formula	space group	case	theory	remark	result
zircon-type ScVO4	I41/amd	-3.6% uniaxial strain along [001], other dimensions held	r2SCANh	-	onset of strong absorption (10 per μm) 4.943 eV; reflectance at 589 nm 14.56 %; refractive index at 589 nm 2.234; extinction coefficient at 589 nm 0.000; refractive index at 193 nm 2.473; extinction coefficient at 193 nm 0.983
cubic perovskite BaNbO3	Pm-3m	+1% biaxial strain in the (111) plane, other dimensions held	PBEsol+DMFT	-	calculated band gap 0.00 eV
Tl2InBi3	P4/mmm	-	DFT-LDA	-	density of states within about 0.2 eV of the Fermi level 0.481 states/eV per atom
2H-ScCuO2	-	ε_[0001] = +1.5%, uniaxial	GLLB-SC	-	mean electron mass 0.72 m_e
Rh3Co4Ni	Pm	+2.25% shear strain between [100] and [010]	SevenNet-l3i5 (machine-learned potential)	-	energy relative to the unstrained cell 1.535 meV/atom; shear stress 1.782 GPa
HfTa4C3N	Cm	under uniaxial strain of +1% in the [100] direction, other dimensions fixed	LDA (VWN)	-	density of states within about 0.2 eV of the Fermi level 0.441 states/eV per atom
PtPdGeSi	Pm	ε_[001] = -2%, uniaxial	GGA-PBEsol	-	density of states within about 0.2 eV of the Fermi level 0.240 states/eV per atom; energy relative to the unstrained cell 2.797 meV/atom; uniaxial stress, positive in tension -2.948 GPa
Au2CuBi	P4/mmm	-	PET-MAD-S 1.6 (machine-learned potential)	-	energy of formation 0.08 eV/atom
Ba2Mg6PbSi2	Cm	fixed Ba2Mg6Si2Ge cell	v2-sregTM	-	density of states within about 0.4 eV of the Fermi level 0.383 states/eV per atom
KVCl6	F-43m	-	GGA-PBEsol	doubtful	mean electronic relative permittivity 4.971; long-wavelength refractive index (mean over directions) 2.230
In6GaAlN8	P3m1	(0001) in-plane biaxial strain of +2.4%	GGA-PBEsol	-	volume 14.6 Å³/atom
YbRuO3	Pnma	-	BEEF-vdW	4f moments left out	density of states within about 0.4 eV of the Fermi level 0.525 states/eV per atom; spin polarisation near the Fermi level -47.83 %; largest spin moment on one atom 0.763 μB